First-principles data

Crystal	Case	Functional	Remark	Result
attack by H2O2, with retention of its O–O bond, that ruptures the Hf–O bond of a HfF3-OHf(OH)3 cluster representing HfO2 in aqueous medium	with 3 extra explicit water molecules and 1 M etchant, route where the new group first attaches to the metal	r²SCAN-D4/SMD//B3LYP-D4	this method missed its lab check; includes the metal's uptake of water; the metal may hold too few waters; forms with a further bridge, which can be much lower, were left out	ΔG(TS4) vs. separated reactants (Hf–O cleavage, 25 °C) -87.2 kJ mol⁻¹; Gibbs free energy change from the separated reactants to the product complex at 25 °C -112.0 kJ mol⁻¹
amorphous In-Ga-Zn oxide (In:Ga:Zn = 1:3:6)	O atom (bonded to 1 Ga and 3 Zn at 1.84 to 2.12 Å), defect-free, quenched sample 7	r2SCAN	such values missed their lab check; a learned potential made the glass	C_Q(¹⁷O) -2.22 MHz; quadrupole asymmetry parameter η 0.78
α-cristobalite SiO2(101) with 2.4 OSiMe3 and 2.4 OH per nm²	band of the antisymmetric C-H stretch of CH3 bonded to Si (6 modes per cell) at the reacting site before the step O-H* + HfCl4 → O-HfCl3* + HCl, 1.6 nm² cell	rev-vdW-DF2	such values missed their lab check in r2SCAN+rVV10; one of several forms of this termination	intensity-weighted centroid of the harmonic frequencies 3021 1/cm
gas-phase dissociative ionization e⁻ + MgCp(NHMe) → MgCp + NHMe⁺ (rearranged) + 2 e⁻	-	CCSD(T)//ωB97X-D3(BJ)	not checked against measurements	reaction threshold energy from thermochemistry at 0 K 9.17 eV